DFT results

We ran ωB97X-D3(BJ) on the exchange reaction Ta(CH₃O)₅(g) + Si₂H₆(g) → TaH(CH₃O)₄(g) + CH₃OSiH₂SiH₃(g) and found that its length of the newly formed Ta–H bond in the first product is 1.79 Å, its Mayer bond order of the first product's new tantalum–hydrogen bond is 0.98, its net atomic charge of Ta in the first product by Hirshfeld partitioning is 0.78 e, its length of the newly formed Si–O bond in the second product is 1.65 Å, its Si-O Mayer BO (bond formed, product 2) is 1.14 and its q(Si) (Hirshfeld, reaction site, second product) is 0.29 e.